First-principles data

Q: What does r2SCAN+rVV10 give for an O atom (bonded to C and Sn; accepting an H bond from O; one of 4 alike) of intact adsorbed Sn(OMe)4 on hydroxylated (0001) surface of α-Al2O3 with a bridging OH density of 15.3 nm⁻² (at a coverage of 0.73/nm²)?
A: The O–C bond length is 1.42 Å, the O–Sn bond length is 1.99 Å, the H···A hydrogen-bond length (accepted from O) is 2.15 Å and the height relative to the topmost heavy atom of the surface before adsorption is 2.8 Å.

Q: What does PBEsol give for Ga_B in cubic boron nitride (neutral charge state)?
A: The isotropic on-site force constant of Ga is 36.9 eV/Å².

Task: estimate the r2SCAN+rVV10 result for a surface Ge atom (bonded to 3 Ge, and to O of the adsorbate; 3.3 Å below the adsorbate-free surface's top heavy atom) beside reacted O2 (split into 2 × O (on Ge)) on p(2×2) asymmetric-dimer reconstruction of clean Ge(100) (at a coverage of 0.78/nm²) (remark: other products may be lower).
Answer: minimum bond distance r_min(Ge–Ge) 2.42 Å, upper end of the Ge–Ge bond-length range 2.47 Å and d(Ge–O_ads) 1.86 Å

Task: estimate the r2SCAN+rVV10 result for the reaction Si-O + HF → Si-F + H-O of one molecule with one Si-O bond in amorphous SiOCN containing 11 atomic percent hydrogen (modeled as Si40O40N18C10H14) (attack on the Si of an SiO4 unit at one 1.63 Å bond chosen for a low saddle point, leaving O shared by 2 Si with a bridging angle of 144°) (remark: barely checked against measurements; the glass is a bond-switching model; probably about 0.2 eV too low, to judge by coupled cluster on molecules).
Answer: ΔE‡ (relative to the separated gas molecule and glass) 0.19 eV and barrier height from the molecule's lowest-energy configuration adjacent to the bond 0.79 eV

Q: What does HSE06 on r2SCAN geometries give for an O atom (neighbours Zn at 1.99 Å (which has 3 O), Zn at 2.05 Å (3 O), In at 2.16 Å (5 O), In at 2.17 Å (5 O); 2.8 Å from the defect) at an O vacancy (charge 0; the missing O was bonded to 1 In and 3 Zn; nearest metals Zn at 1.6 Å, In at 1.6 Å, Zn at 2.3 Å, Zn at 3.0 Å and Zn at 3.1 Å) in low-density a-InGaZnO4 model with ρ = 4.75 g·cm⁻³ (remark: such values missed their lab check; a learned potential made the glass; includes a lasting rearrangement of the glass)?
A: The C_Q(¹⁷O) is -3.08 MHz and the quadrupole asymmetry parameter η is 0.86.

Q: What does r²SCAN give for an O atom (bonded to 1 Ga and 2 Zn at 1.85 to 2.00 Å) in non-crystalline In–Ga–Zn oxide with [In]:[Ga]:[Zn] = 2:1:1 (undefected host, quenched structure no. 2) (remark: such values missed their lab check; a learned potential made the glass)?
A: The C_Q(¹⁷O) is 5.74 MHz and the quadrupole asymmetry parameter η is 0.47.

Q: What does r2SCAN + Landauer transport give for the fcc Cu(111) / 3 Si atoms per nm² / fcc Cu(111) junction (listed from the bottom up, close-packed rows parallel, the two leads twinned) (remark: this method missed its lab check on sharp joins of pure metals; an idealized interface)?
A: The specific resistance is 0.135 fΩ m², the mean electron reflection probability is 13.1 % and the Landauer–Büttiker conductance per unit area is 0.9698 ×10¹⁵ S/m².

Task: estimate the HSE06 ΔSCF on r2SCAN+rVV10 geometries result for an O atom (bonded to C, and to Si of the surface) of intact adsorbed hexafluoroacetylacetone (enol) on p(2×2) asymmetric-dimer reconstruction of clean Si(100) (at a coverage of 0.85/nm²) (remark: not checked against measurements).
Answer: core-level O 1s binding-energy shift (relative to O bonded to C in gaseous Hhfac) -1.50 eV

Q: What does ωB97X-V give for the Ni(PF3)3···SiH2Cl2 precursor complex on the gas-phase oxidative-addition pathway to NiH(SiHCl2)(PF3)3 (S = 0)?
A: The silicon–hydrogen distance for the bond that the reaction cleaves is 1.47 Å, the MBO of the Si–H bond that breaks in the reaction is 0.94, the Ni–Si separation for the bond created by the reaction is 3.34 Å, the Ni-Si Mayer bond order (bond formed by the reaction) is 0.07, the Ni–H separation for the bond created by the reaction is 3.49 Å and the Ni-H Mayer bond order (bond formed by the reaction) is 0.00.

Q: What does r2SCAN on HSE06 geometries give for Al_Ga–v_Ga in wurtzite gallium mononitride [P6_3mc, no. 186] (charge 0, spin 3/2, about Cs symmetry, nucleus: Al with 4 N at 1.87 to 1.91 Å, part of the defect, 4.7 Å from the atom with the most spin) (remark: the isotropic part lacks core polarization)?
A: The ²⁷Al isotropic hyperfine coupling constant is -7.56 MHz and the axial part b of the aluminum-27 hyperfine interaction (A∥ = A_iso + 2b) is 0.32 MHz.

Task: estimate the PBEsol on HSE06 geometries result for C_i in 4H-carborundum [P6_3mc, no. 186] (4H polytype, charge 0, spin 1, about Cs symmetry, nucleus: C with 4 Si at 1.85 to 1.91 Å, 3.75 Å from the atom with the most spin, mean of 4 alike).
Answer: isotropic ¹³C hyperfine coupling constant 17.8 MHz, dipolar ¹³C hyperfine coupling constant T (A∥ = a_iso + 2T) 1.60 MHz and N↑ − N↓ in the atom's Voronoi cell 0.035 electrons

Task: estimate the LDA on r2SCAN+rVV10 geometries result for a vacuum-separated HfO2 (010) slab containing 6 cation planes and constructed from the non-centrosymmetric orthorhombic structure (space group Pca2_1) (c as the polar axis, uptake of 4 H2O per surface in a 26 Å² cell) (remark: not checked against measurements; some molecules are loosely bound and turn easily; sensitive to the arrangement of H).
Answer: size of the vacuum-level shift from one face to the other 0.00 eV

Q: What does PBEsol give for NbNiAs2 [Pnma, no. 62] (r²SCAN geometry, b < a < c setting)?
A: The a-axis ρ₀λ figure of merit in the constant-mean-free-path approximation is 22.7 ×10⁻¹⁶ Ω m², the ρ₀λ product along b (constant mean free path approximation) is 20.8 ×10⁻¹⁶ Ω m², the ρ₀λ product along c (constant mean free path approximation) is 30.0 ×10⁻¹⁶ Ω m² and the product of bulk resistivity and electron mean free path ρ_0λ (constant λ, conductivity averaged over directions) is 23.9 ×10⁻¹⁶ Ω m².

Task: estimate the transition-state theory on HSE06-D3(BJ)//r2SCAN+rVV10 result for the reaction H* + H* → H2(g) (recombinative desorption) at neighbouring atoms of two dimers in one row (Si-H and Si-H) on H-covered Si(001) 2×1 with one Ga atom bonded to the first atom as its dimer partner (Ga with no H attached, in-plane cell area 2.36 nm2) (remark: r2SCAN+rVV10 missed its lab check on barriers).
Answer: log10 of the rate constant in s⁻¹ at 400 °C -2.5, log10 of the rate constant in s⁻¹ at 600 °C 1.4, log10 of the rate constant in s⁻¹ at 800 °C 3.8 and log10 of the rate constant in s⁻¹ at 1000 °C 5.5

Q: What does r²SCAN give for a Ga atom (bonded to 4 O; 2.76 Å from the defect) at interstitial H (charge -1; as a hydroxyl; nearest metals Ga at 2.4 Å, Zn at 2.5 Å, Zn at 2.5 Å, In at 2.5 Å and Zn at 2.6 Å) in non-crystalline In–Ga–Zn oxide with [In]:[Ga]:[Zn] = 2:1:3 (remark: such values missed their lab check; a learned potential made the glass; it may ionize in a larger cell; metals trap two of the electrons, and in HSE06 such forms are almost never as stable as charge +1; includes a lasting rearrangement of the glass)?
A: The ⁷¹Ga C_Q is 17.3 MHz and the quadrupole asymmetry parameter η is 0.09.

Task: estimate the r2SCAN+rVV10 result for the band of the O-H stretch of OH bonded to Hf (the highest in wavenumber of 3 such; one mode per cell) at the reacting site before the step Hf-O-H* + ZrCl4 → Hf-O-ZrCl3* + HCl (earlier: HfCl4 binds at O-H and loses Cl as HCl, then H2O replaces the grafted group's Cl with OH, releasing HCl (three times)) on α-cristobalite SiO2(101) with 4.9 single silanols per nm² (1.6 nm² cell) (remark: such values missed their lab check in r2SCAN+rVV10).
Answer: harmonic vibrational frequency 3928 cm-1, fundamental frequency in the Morse oscillator model 3743 cm-1 and harmonic frequency ω of the deuterated analog (D for H) 2864 cm-1

Q: What does CCSD(T)//PBE0-D3(BJ) give for the gas-phase reaction TeBr2 + H2O → TeBr(OH) + HBr (remark: not checked against measurements; the barrier from the reactants' complex may be much higher)?
A: The ΔH^‡ at 298 K for one step, referenced to isolated reactants is 73.1 kJ/mol.

Q: What does PBE0-D3(BJ) give for the gas-phase reaction SiBr3N(CH3)2 → SiBr2N(CH3)2 + Br (remark: not checked against measurements)?
A: The molar enthalpy of reaction at 298 K is 365.5 kJ/mol and the reaction entropy change, ΔS_r, at 298 K and 1 bar is 142 J/(mol K).

Q: What does r²SCAN give for a Ga atom (bonded to 5 O at 1.86 to 1.97 Å) in Ga-Zn-O in the amorphous phase (Ga:Zn at. ratio 5:1) (undefected host, quenched structure no. 2) (remark: such values missed their lab check; a learned potential made the glass)?
A: The ⁷¹Ga C_Q is -11.2 MHz and the quadrupole asymmetry parameter η is 0.39.

Q: What does r²SCAN give for Y3Ag3Ga8 [Immm, no. 71] (relaxed using the r2SCAN functional, a the shortest axis and c the longest)?
A: The ballistic conductance per unit area across the (111) plane is 0.242 ×10¹⁵ S/m².

Q: What does transition-state theory on HSE06-D3(BJ)//r2SCAN+rVV10 give for the reaction RuO4 → RuO3* + O* (with further changes of bonds, opening one of the surface's Si-N bonds) on amorphous Si3N4 with 4.3 F and 4.3 NH per nm² (1.16 nm² cell, gas at 10 Pa) (remark: r2SCAN+rVV10 missed its lab check on sticking probabilities; a higher saddle may lie on the way; an unconfirmed saddle; an upper limit; its edge-sharing tetrahedra may be unusually reactive; one patch of a glass that a learned potential made; other bonds change too; the slab has a lower form; with estimated vibrations)?
A: The lg(r_net / s⁻¹) per site, competing pathways excluded, T = 150 °C is -7.9, the lg(r_net / s⁻¹) per site, competing pathways excluded, T = 250 °C is -6.5, the lg(r_net / s⁻¹) per site, competing pathways excluded, T = 350 °C is -5.4 and the lg(r_net / s⁻¹) per site, competing pathways excluded, T = 450 °C is -4.6.

Q: What does r2SCAN+rVV10//rev-vdW-DF2 give for CC(O)O adsorbed on Ir(111) (remark: the same calculation in rev-vdW-DF2 missed its lab check)?
A: The energy of formation from CH4(g), H2O(g) and H2(g) is 3.70 eV.

Task: estimate the rev-vdW-DF2 result for an ordered monolayer of the carboxylic acid C19H38O2 (R-COOH → RCOO* + H*, R = octadecyl, H* on a surface anion) on bare monoclinic WO3(001) (remark: this kind of calculation missed its lab check; at one density or more, protons moved, so the layer isn't quite the equation's product).
Answer: surface coverage giving the lowest energy per molecule, out of 1.84 and 3.69 3.69 molecules/nm²

Task: estimate the r2SCAN-D4//ωB97X-D3(BJ) result for the dissociation of an isolated SbI2 molecule into SbI and I⁻ upon capture of a free electron (remark: not checked against measurements).
Answer: 0 K thermochemical limit for the reaction -0.93 eV